{"compound": "free-standing Hf0.5Zr0.5O2 slab (parent phase: monoclinic P21/c, orientation: (-111), cation layers: 6)", "system": "plane-by-plane Hf–Zr alternation, no passivation, Ba_Hf ×1 and V_O ×1 per 44 Å², dopants in the outermost cation plane", "method": "r2SCAN+rVV10", "remark": "not checked against measurements; the k-mesh can miss a band edge", "ionisation energy (face near the dopants) [eV]": 4.99, "ionisation energy (far face) [eV]": 6.84, "electron affinity (face near the dopants) [eV]": 1.06, "electron affinity (far face) [eV]": 2.90, "calculated band gap (counting any surface states) [eV]": 3.9}
{"compound": "bare β-Ga2O3(010)", "system": "F atom (bonded to Mo; F-Mo 1.86 Å) of intact adsorbed MoF6, coverage 0.73 per nm²", "method": "HSE06 ΔSCF on r2SCAN+rVV10 geometries", "remark": "its lab check passed, but had no case like this; the surface is metastable, as it has a lower form; partly dissociated, with a bond stretched by over 18%; at best metastable, as a reacted form is lower; a bond of the surface opens; less sure, as electrons probably drifted into a level that the hole pulls down", "core-level F 1s binding energy (from the vacuum level of the adsorbate-free surface, calibrated to one measured line) [eV]": 689.94}
{"compound": "SiH3N(CH3)2* scission to SiH2N(CH3)2* + H* over Ni-terminated δ-phase Ni2Si (100) (lattice axes b < a < c) carrying 2.9 preadsorbed CH2CHCH2 per nm²", "system": "cell cross-section 1.05 nm^2", "method": "harmonic transition-state theory on RPBE//rev-vdW-DF2", "remark": "the layer rearranges into a higher form than its reference, and a lower one may exist; may be too fast, as any rise to the separated fragments isn't counted", "log10 of the reaction probability per collision from the gas (300 °C, if the layer doesn't block it)": -5.1}
{"compound": "Ga replacing As near the interface between a HfO2 overlayer and GaAs(110)", "system": "1.1 Å into the GaAs from interface 1, the upper (110) face of GaAs against HfO2, at a site bonded to 3 Ga + 1 Hf, Fermi level at the VBM of GaAs, against α-Ga and grey As", "method": "HISS", "remark": "one site in one model; not converged with the cell's size; a hybrid's energy for a metal is a doubtful reference; not checked against measurements", "formation energy (charge -1) [eV]": 2.96, "formation energy (charge -2) [eV]": 4.26}
{"compound": "Co(0001) with no preadsorbed species", "system": "gain peak (mostly the up-and-down vibration of H bonded to three Co) in the infrared difference spectrum (after less before, reacting groups only, field normal to the surface, 20 cm-1 line width) of the step aniline → NHPh* + H* (aniline dissociates at a bond to H), supercell cross-section 0.8 nm²", "method": "r2SCAN+rVV10", "remark": "such values missed their lab check in r2SCAN+rVV10; the product may have lower forms", "harmonic wavenumber [cm-1]": 1158}
{"compound": "monoclinic ZrO2", "space_group": "P21/c", "system": "Ge on Zr's site next to Si on Zr's site, charge +1, spin 1/2, about C1 symmetry, nucleus: Si with 4 O at 1.64 to 1.68 Å, part of the defect, 2.84 Å from the atom with the most spin", "method": "r2SCAN on HSE06 geometries", "net spin on the atom (in its Voronoi cell) [electrons]": -0.005}
{"compound": "formation of RhCl* and Cl* from RhCl2* on the Al/Rh-terminated RhAl(110) slab with AlCl preadsorbed at a surface density of 5.9 nm⁻²", "system": "cell cross-section 1.01 nm^2", "method": "rev-vdW-DF2", "remark": "this method puts whole depositions too far uphill; the layer rearranges into a higher form than its reference, and a lower one may exist; an adsorbed state may be short-lived", "reaction energy (each species adsorbed separately) [eV]": -2.64}
{"compound": "amorphous In-Zn oxide (In:Zn = 1:3)", "system": "Zn atom (bonded to 4 O; 2.91 Å from the defect) at interstitial H (charge +1; as a hydroxyl; nearest metals Zn at 2.3 Å, Zn at 2.5 Å, In at 2.6 Å, In at 2.9 Å and Zn at 2.9 Å)", "method": "DFT (r2SCAN)", "remark": "such values missed their lab check; a learned potential made the glass; includes a lasting rearrangement of the glass; the sign means little, as η is near 1", "quadrupole coupling C_Q of ⁶⁷Zn [MHz]": -17.5, "field-gradient asymmetry η": 0.98}
{"compound": "a regular Si-O bond near the interface of amorphous HfO2 on amorphous SiO2", "system": "1.3 Å into the amorphous SiO2 from interface 1, total charge 0, reaction: among the atoms of Si-O + NH3, a step that breaks Hf-O, Hf-O, Si-O, Si-N and N-H and forms Si-N and O-H", "method": "HISS", "remark": "one path at one site in one model; a more direct path may be much lower; may include a change elsewhere in the stack; not checked against measurements", "energy of the transition state relative to the neutral site alone and NH3 in the gas [eV]": 1.93}
{"compound": "amorphous Ga-Zn oxide (Ga:Zn = 5:1)", "system": "O atom (bonded to 2 Ga and 1 Zn at 1.83 to 2.03 Å), defect-free, quenched sample 3", "method": "LAK on r2SCAN geometries", "remark": "such values missed their lab check; a learned potential made the glass", "quadrupole coupling C_Q of ¹⁷O [MHz]": 5.32}
{"compound": "hydroxylated m-HfO2 (001) surface, bridging OH density 7.6 nm⁻²", "system": "etch step *Hf + *OH + HF(g) + NH3(g) → *Hf-F + H2O(g) + NH3(g) (HF turning OH into H2O, with NH3 as the proton's relay), 1.06 nm^2 surface supercell", "method": "rev-vdW-DF2//r2SCAN+rVV10", "remark": "not checked against measurements; a better way to the gas may need less; the product is barely a minimum", "desorption energy of both gaseous products [eV]": 1.89}
{"compound": "interstitially incorporated Rh in amorphous GeSe", "system": "+1 charge state, average over supercells", "method": "DFT (r2SCAN)", "remark": "a learned potential made the glass; a saddle is unconfirmed", "Bader charge of Rh (at the transition state of migration) [e]": -0.16, "net spin moment (at the transition state of migration) [μB]": 0.0, "distance from Rh to its nearest atom (at the transition state of migration) [Å]": 2.36, "strain energy of the glass (at the transition state of migration) [eV]": 1.44}
{"compound": "LiF", "space_group": "Fm-3m", "system": "in tension along [100], other stresses relaxed", "method": "DFT (r2SCAN)", "remark": "past the first instability in r2SCAN", "lowest phonon frequency (over a small supercell's wavevectors without the translations, negative if imaginary, at 10% tensile strain) [THz]": -3.22, "lowest phonon frequency (over a small supercell's wavevectors without the translations, negative if imaginary, at 15% tensile strain) [THz]": -4.94}
{"compound": "Pca2_1 Hf0.5Zr0.5O2(111) ferroelectric capacitor with Pt(111) electrodes under short-circuit boundary conditions", "system": "6 cation planes thick, ordered alloy, fcc Pt strained to fit the film, abrupt single-domain model, polarization counted from cubic fluorite, with W in place of all the outermost cations and 1 O added for each outermost cation at its top interface", "method": "PBEsol on r2SCAN+rVV10 geometries", "remark": "not checked against measurements; an electrode reconstructed", "energy difference between the polarities (polarized up minus down) [J/m²]": 0.07}
{"compound": "ligand-exchange pathway from GaH(C2H5)2 + AlH3 to GaH2(C2H5) + AlH2(C2H5) in the gas phase", "method": "collision-limit rate theory on PW6B95-D3(BJ)//ωB97X-D3(BJ)", "remark": "not checked against measurements; no saddle was found, and the real rate may be far lower", "log10 of an upper bound on the rate constant in cm³ molecule⁻¹ s⁻¹ (100 °C, high-pressure limit)": -9.4, "log10 of an upper bound on the rate constant in cm³ molecule⁻¹ s⁻¹ (200 °C, high-pressure limit)": -9.3, "log10 of an upper bound on the rate constant in cm³ molecule⁻¹ s⁻¹ (300 °C, high-pressure limit)": -9.3, "log10 of an upper bound on the rate constant in cm³ molecule⁻¹ s⁻¹ (400 °C, high-pressure limit)": -9.2}
{"compound": "cleavage of the Al(C2H5)–dmap bond of adsorbed Al(C2H5)(dmap) on the Al-terminated (10-11) surface of Ni2Al3", "system": "dmap: 1-dimethylamino-2-propoxide", "method": "r2SCAN+rVV10//rev-vdW-DF2", "remark": "this method puts whole depositions too far uphill", "reaction energy (each species adsorbed separately) [eV]": -0.19}